Computed values

We ran PBEsol ΔSCF on r²SCAN+rVV10 geometries on a C atom (in C3NiO3; bonded to O and Ni) of reacted Ni(CO)4 (split into C3NiO3 (on Al and Ni) and CO (on Ni)) on bare, unpassivated (110) NiAl (adsorption density 1.08 nm⁻²) (remark: its lab check passed, but had no case like this; other products may be lower) and found that its C 1s core-level binding energy (CLBE, Fermi-level reference, aligned to one measured peak) is 286.18 eV.
We ran B3LYP-D4/C-PCM with no outer waters on aqueous [Al(C2O4)2(H2O)2]⁻ (octahedral, singlet, ligand bound by 4 carboxyl O; ligand, in any protonation state: oxalate) and found that its shortest aluminum–carboxyl oxygen bond length is 1.868 angstrom, its longest Al–O(carboxyl) bond length is 1.894 angstrom and its Al–O(water) bond distance is 1.966 angstrom.
When Ge-doped wurtzite Zn₀.₆₇Mg₀.₃₃O with Ge on 2.08% of cation sites and charge-compensating vacancies on 2.08% of cation sites (fully relaxed, single Zn₃₀Mg₁₆GeO₄₈ SQS, single domain) is calculated with LDA (remark: not checked against measurements), the stiffness matrix element C11 is 201 GPa, the stiffness matrix element C12 is 120 GPa, the stiffness matrix element C13 is 104 GPa, the stiffness matrix element C33 is 180 GPa and the stiffness matrix element C44 is 40 GPa.
We ran RPBE//r²SCAN+rVV10 on the reaction BH3(g) → BH2* + H* (dissociative adsorption; BH2 goes to the Sb atom and H to the Si atom) at the two atoms of one dimer (bare Si and bare Sb) on clean (001) surface of silicon with 2×1 periodicity (in-plane supercell area 2.36 nm²) (remark: r2SCAN+rVV10 missed its lab check on barriers; a higher saddle may lie on the way) and found that its apparent activation energy (TS relative to the separated reactants) is -0.23 eV.
We ran HSE06 on r²SCAN geometries on an O atom (bonded to 2 In and 3 Zn at 1.98 to 2.32 Å) in low-density amorphous InGaZnO₄ (5.53 g/cm³) (pristine, quenched model 4) (remark: such values missed their lab check; a learned potential made the glass) and found that its ¹⁷O quadrupole coupling C_Q (eQV_zz/h) is -1.61 MHz.
We ran r²SCAN-D4/SMD//B3LYP-D4 on splitting of Si(CH₃)₃–OSiH₃ (a cluster mimicking low-k organosilica) at the Si–O bond by HF and H₃O⁺ acting together in water (microsolvated by 3 additional H2O, c(preassociated etchant) = 1 mol/L, direct path without an adduct) (remark: this method missed its lab check) and found that its Gibbs free energy of association of the separated reactants into the reactant complex at 25 °C is 23.9 kJ/mol, its relative Gibbs energy of the TS at 25 °C (Si-F formation, Si-O cleavage and 3 H transfers, separated reactants = 0) is 85.5 kJ/mol and its product-complex free energy at 25 °C, referenced to the free reactants is 12.8 kJ/mol.
We ran r²SCAN-D4//ωB97X-D3(BJ) on the gas-phase dissociation Mn(MeCp)(CO) → Mn(MeCp) + CO (remark: not checked against measurements) and found that its 0 K bond dissociation energy is 1.10 eV.
When a Ga atom (bonded to 5 O; 3.68 Å from the defect) at an O vacancy (charge 0; the missing O was bonded to 3 Ga; nearest metals Ga at 1.5 Å, Ga at 1.6 Å, Ga at 2.5 Å, Ga at 3.3 Å and Ga at 3.3 Å) in amorphous Ga₂O₃ is calculated with r2SCAN (remark: such values missed their lab check; a learned potential made the glass), the gallium-71 quadrupolar coupling C_Q is -20.7 MHz and the quadrupolar asymmetry is 0.77.